Computed values

MgAlBO4 (Imma) was studied in a fit to the RPA's screening (on r²SCAN's bands), where its screening parameter μ equals 1.54 Å⁻¹.
Within r²SCAN, B2Be3 (#167) is found to have a magnetic moment per atom of 0.00 μ_B/atom.
Within r²SCAN+rVV10, BeI4Rb2 (#11) is found to have a density of 4.06 g/cm3, a decomposition energy ΔE_d (compound minus competing phases) of -38 meV atom⁻¹ and an energy of cohesion of 2.90 eV per atom.
AlBaO6TiY (#8) was studied in r²SCAN, where its bulk modulus B equals 178 GPa.
Within r²SCAN, AgBe3Cu5Li (#99) is found to have a bulk modulus B of 105 GPa.
magnesium orthosilicate (#164) was studied in r²SCAN, where its degree of cancellation of the positive thermal expansivity contribution by negative-γ phonon modes at T = 300 K (r2SCAN meta-GGA) equals 0.00 % and its mean linear thermal expansion coefficient at 300 K within the full quasi-harmonic approximation (r2SCAN) equals 10.0 10⁻⁶/K. Measurements on Mg2SiO4 (forsterite, Pnma) find a linear thermal expansion coefficient of 9.8 10⁻⁶/K (ceramic, mean up to 200 C).
B2CoMn (#31) was studied in r²SCAN, quasi-harmonic to first order, where its direction-averaged linear expansion coefficient α_L(300 K) computed with the r2SCAN functional equals 8.6 10⁻⁶/K, its mean linear CTE (300–1000 K, r2SCAN) equals 10.6 10⁻⁶/K, its r2SCAN-calculated mean Grüneisen constant at 300 K equals 1.65 and its α_V B_T (300 K, r²SCAN) equals 6.22 MPa/K.
KMgAs (P4/nmm) (temperature: 300) was studied in Boltzmann equation in r²SCAN, where its lattice thermal conductivity (κ_xx + κ_yy + κ_zz)/3 at 300 K (r2SCAN, BTE) equals 4.55 W/m·K, its lowest directional κ_L at 300 K (r2SCAN) equals 1.92 W/m·K, its ratio of the largest to the smallest principal lattice thermal conductivity at 300 K calculated with r2SCAN equals 3.1, its mean relative phonon linewidth at 300 K (r2SCAN) equals 1.4 % and its ratio of coherence conductivity κ_c to total lattice thermal conductivity κ_L at 300 K (BTE with the r2SCAN functional) equals 1.82 %.
Ba3InLaP4 (#160) was studied in r²SCAN, where its mean atomic volume equals 31.8 Å³ per atom.
Within r²SCAN+D4, a (010)-oriented surface of BC2F15Se (#1) is found to have a surface energy γ of 0.07 J m-2.
Within HSE06, galena (lead sulfide) (#225) (carriers: both) is found to have a N_v*K* for holes (HSE06) of 3.5, an assured N_v*K* for holes (HSE06) of 3.5 and a min[E_VB1(k) − E_VB2(k)] for the top two valence bands near the VBM (HSE06) of 2.06 eV.
Within r²SCAN, monoclinic barium bismuthate (#12) is found to have a density of 7.90 g/cm3 and an energy of cohesion of 4.56 eV per atom. Measurements on BaBiO3 (orthorhombic) find a density of 7.88 g/cm³.
C8MgSi8 (#166) was studied in r²SCAN, where its calculated electronic band gap equals 1.59 eV.
Within r²SCAN+U, Ac2CuO4 (#139) is found to have a formation energy from the elements of -2.87 eV per atom.
A (130)-oriented surface of HgMoO6Ti (#60) was studied in r²SCAN, where its surface energy γ equals 0.35 J m-2.
HfLu2O5 (#63) was studied in r²SCAN, where its density equals 8.47 g/cm3, its decomposition energy ΔE_d (compound minus competing phases) equals 41 meV atom⁻¹ and its energy of cohesion equals 7.45 eV per atom.
Within r²SCAN, Be4B6O12S (R3c) is found to have a density of 2.98 g/cm3, a decomposition energy ΔE_d (compound minus competing phases) of 106 meV atom⁻¹ and an energy of cohesion of 6.40 eV per atom.
La3Al5O12 (Ia-3d) was studied in Boltzmann equation in r²SCAN, where its ratio of coherence conductivity κ_c to total lattice thermal conductivity κ_L at 300 K (BTE with the r2SCAN functional) equals 12.40 %, its ratio of maximum to minimum directional lattice thermal conductivity at 300 K from the Boltzmann transport equation with the r2SCAN functional equals 1.00, its 300 K lattice thermal conductivity (LTC) in the lowest-κ direction from r2SCAN Boltzmann transport calculations equals 7.77 W/m·K, its average relative linewidth ⟨Γ/ω⟩ at 300 K from the r2SCAN phonon Boltzmann equation equals 1.40 % and its r2SCAN direction-averaged lattice thermal conductivity κ_L at 300 K equals 7.8 W/m·K.
Within r²SCAN, B4WY (#55) is found to have a modulus of elasticity in shear of 204 GPa and an E of 472 GPa.
Within r²SCAN+U, magnesiochromite (magnesium chromite) is found to have an energy gain of noncollinear order over the lowest collinear state of 0.0 meV per magnetic atom, a frozen-geometry noncollinear (NCL) energy gain of 0.0 meV per magnetic atom, an E(lowest coplanar or collinear) − E(noncoplanar) of 0.0 meV per magnetic atom, an energy lowering from the trial's own spin structure to the most stable one found, whether collinear or non-collinear of 0.0 meV per magnetic atom, a net magnetisation per magnetic atom with non-collinear spins allowed of 0.00 μB and a net magnetization μ₀M with unconstrained spin directions of 0.00 T.
HfO8Pt3 (#10) was studied in HSE06, where its magnetic moment per atom equals 0.00 μ_B/atom.
Within r²SCAN+rVV10, Ge2Si8Ta2W3 (#129) is found to have a density of 10.11 g/cm3, a decomposition energy ΔE_d (compound minus competing phases) of 54 meV atom⁻¹, an energy of cohesion of 6.21 eV per atom and a DOS at the Fermi level of 0.16 per eV per atom.
Ta2BC (Cmcm) (spin-orbit: if heavy) was studied in Ziman's formula (on r²SCAN's electron-phonon coupling, with PBEsol's spin-orbit correction), where its relative increase in electron-phonon resistivity with temperature at 300 K in r²SCAN (spin-orbit correction included, if any) equals 0.394 % per K.
MgNaPb (#129) was studied in r²SCAN, from the optical spectrum, where its conduction-electron plasma energy equals 4.57 eV.